At the harmonic transition-state theory on optB88-vdW//rev-vdW-DF2 level, the reaction Ru(Me-amd)2(CO)2* → Ru(Me-amd)2(CO)* + CO* on Ru(0001) precovered with 4.4 C2H5 per nm² (1.59 nm² cell, Me-amd: N,N'-dimethylacetamidinate) (remark: the same calculation in rev-vdW-DF2 missed its lab check on clean surfaces' barriers; the layer rearranges into a higher form than its reference, and a lower one may exist; the barrier may be too high, as the path starts above the reactants' lowest state; the search may have missed a lower arrangement of the layer; may be too fast, as any rise to the separated fragments isn't counted) shows a log10(kf/s⁻¹) at 200 °C of 7.3, a log10(kf/s⁻¹) at 300 °C of 8.3 and a log10(kf/s⁻¹) at 400 °C of 9.0.

According to TASK on r²SCAN geometries, BP (F-43m) at a substitutional Si doping level of 6.7×10²⁰ cm⁻³ (P-site dopant fraction x = 1.56%) (neutral dopants in a periodic supercell, undoped r2SCAN lattice parameters, without SOC) (remark: the same calculation in HSE06 missed its lab check) has a hole optical mass of 0.367 m_e and an unscreened plasma frequency of 1.59 eV.

At the LAK on r²SCAN geometries level, a Zn atom (bonded to 4 O; 3.42 Å from the defect) at an O vacancy with one H 4.3 Å away (charge +1; as H on metal; the missing O was bonded to 3 Ga and 1 Zn; the metals nearest to the vacant site are Ga at 2.1 Å, Zn at 2.2 Å, Ga at 2.4 Å, Ga at 2.5 Å and Ga at 3.1 Å) in a-InGaZnO4 at a low density of 5.53 g/cm³ (remark: such values missed their lab check; a learned potential made the glass; the structure isn't a minimum in HSE06) shows an electric quadrupole interaction constant C_Q(⁶⁷Zn) of -26.7 MHz.

According to PW6B95-D3(BJ)//ωB97X-D3(BJ), gaseous Co(CH3NC(CH2)NCH3)(Me-amd) (Me-amd: N,N'-dimethylacetamidinate) (remark: a ground state's spin is unsure) has an energy of the triplet relative to the quintet of -14.2 kJ/mol.

At the r²SCAN+rVV10 level, hexafluoroacetylacetone (enol) adsorbed on β-Si3N4(0001) with 6.0 OH and 6.0 NH per nm² (molecularly adsorbed at 0.67 per nm²) (remark: the surface is metastable, as it has a lower form) shows a deformation energy of the surface of 0.08 eV, an adsorbate distortion energy of 0.09 eV, an interaction energy of the deformed adsorbate and surface of -0.94 eV and an E_ads,nl (nonlocal dispersion part of the adsorption energy) of -0.40 eV.

At the harmonic free energies on r²SCAN+rVV10//rev-vdW-DF2 level, NH3-covered Al-terminated Ni2Al3(10-11) (1.21 nm² surface supercell) (remark: not checked against measurements; rough, and ignores reactions) shows an equilibrium coverage at 200 °C and 10 Pa NH3 of 0.8 per nm², an equilibrium coverage at 300 °C and 10 Pa NH3 of 0.0 per nm² and an equilibrium coverage at 400 °C and 10 Pa NH3 of 0.0 per nm².

At the r²SCAN ΔSCF on HSE06 geometries level, an O atom (bonded to 1 O at 1.45 Å and 2 Zn at 1.99 to 2.04 Å; bonded to the added O; 2.5 Å into the amorphous InGaZnO4 from the interface) at interstitial O (charge 0; 1.7 Å into the amorphous InGaZnO4 from the interface) in a stack of amorphous SiO2 on amorphous InGaZnO4 (remark: atoms' shifts narrowly missed their lab check; one small model of the interface) shows an O 1s core-level shift relative to the same atom in the defect-free structure of 1.25 eV.

At the HSE06 level, a Zn-for-Ga substitution complexed with a Be-for-Ga substitution in GaN (overall spin moment 0 μB when the defect charge is 0, 1 μB when it is -1) (remark: one charge is never the lowest (negative U); one vibration describes it poorly; from an extrapolated curve; such values missed their lab check) shows a SHR in charge state 0, from the geometry of charge state -1 of 13 and a SHR in charge state -1, from the geometry of charge state 0 of 67.

According to r2SCAN, a Pt-for-Ga substitution in CuAu-type InGaAs2 (atomically ordered alloy, global-minimum geometry for each charge state q) (remark: the spin is unsure; not checked against measurements) has a P_min (q = +1, EF at VBM), lowest principal value of the elastic dipole tensor Pij (P > 0 for expansion) of -5.5 eV, a P2 (principal elastic dipole components ordered P1 ≤ P2 ≤ P3, positive = expansive), q = +1, EF = E_VBM of -4.4 eV and a largest principal elastic dipole component, q = +1, Fermi level referenced to and set at the VBM (positive sign for lattice dilation) of 8.0 eV.

At the PBE0-D3(BJ)//ωB97X-D3(BJ) level, the product complex of the gas-phase protolysis Ru(Me-amd)2(CO)2 + HCOOH → Ru(Me-amd)(HCOO)(CO)2 + HMe-amd (singlet; HMe-amd: N,N'-dimethylacetamidine, Me-amd: N,N'-dimethylacetamidinate) (remark: not checked against measurements) shows a H − H(separated reactants) at 298 K of -100.2 kJ mol⁻¹.

According to HSE06, extra O atom at an interstitial site near the amorphous Al2O3/amorphous In3GaZn2O8 interface (7.3 Å inside amorphous In3GaZn2O8 from interface 2, 1×In + 1×O + 1×Zn bonding in charge state +2, 2×In + 2×Zn in charge state -2) (remark: one site in one model; a metastable level; the glass itself may hold the carrier; this method missed its lab check; includes rebonding) has a mass-weighted displacement ΔQ between charge states 0 and -1 of 15.0 amu^½ Å.

According to HSE06, an O vacancy plus added NH near the interface between amorphous La2O3 and the amorphous SiO2 beneath it (z = 0.5 Å into amorphous La2O3, with z = 0 at interface 1) (remark: one site in one model; the passivant doesn't stay bonded at the defect; its depth differs with its charge; this method missed its lab check) has an A_iso(14N) of the atom with the highest spin population, q = +3 of 25.4 MHz.

At the r²SCAN ΔSCF on r²SCAN+rVV10 geometries level, a surface O atom (bonded to 3 In, and to Sn of the adsorbate; 0.6 Å below the adsorbate-free surface's top heavy atom) beside the adsorbed product of the step O-Sn(NMe2)3* + H2O → O-Sn(NMe2)2(OH)* + HNMe2 (earlier: Sn(NMe2)4 binds at O-H and loses NMe2 as HNMe2) on hydroxylated bixbyite In2O3(111), with 3.4 bridging OH per nm² (coverage 0.56 per nm²) (remark: its lab check passed, but had no case like this; the product may have lower forms) shows an O 1s binding energy (referenced to the vacuum level of the adsorbate-free surface, calibrated to one measured line) of 533.97 eV, a ΔBE(O 1s) vs. the substrate peak of 0.10 eV, an initial-state component of the O 1s binding energy shift with respect to the substrate line of 0.10 eV and an O 1s core-level shift from the substrate line (final-state part only) of 0.00 eV.

At the HSE06 level, an Er-for-B substitution in BN [F-43m, No. 216] shows a shortest Er–N bond length, q = +1 of 1.93 Å, a distance of the Er atom from the lattice site, charge +1 of 0.23 Å, a shortest Er–N bond length, q = 0 of 1.95 Å and a distance of the Er atom from the lattice site, charge 0 of 0.03 Å.

At the r2SCAN level, a Sn-for-Si substitution complexed with a F-for-O substitution in α-quartz SiO2 (net spin moment: 1 μB for charge 0, 0 μB for charge -1, metastable defect configuration for charge -1) (remark: it has rearranged away from the named sites; this method missed its lab check) shows a (0/−1) CTL above the VBM of 3.73 eV and a (0/−1) CTL below the CBM of 2.88 eV.

At the TASK on r²SCAN geometries level, Mo-substituted In2O3 (Ia-3, 3.12% of In atoms replaced, dopant density 9.5×10²⁰ cm⁻³) (dopants: neutral and periodic, site neighbors: 6 O, lattice: undoped r2SCAN, site symmetry: -3, SOC: off) (remark: not checked against measurements; another form is close in energy, and other methods may prefer it) shows a conduction band velocity renormalization v/v_undoped at the nominal Fermi level for one electron per dopant (corrected for Brillouin-zone folding) of 0.98, a spectral weight of the unfolded conduction band at the level corresponding to one electron per dopant of 97 %, a Mo character of the conduction band at the Fermi level corresponding to one electron per dopant of 1.1 % and a CB weight on replaced host atom (undoped, at EF for n = N_dopant) of 1.7 %.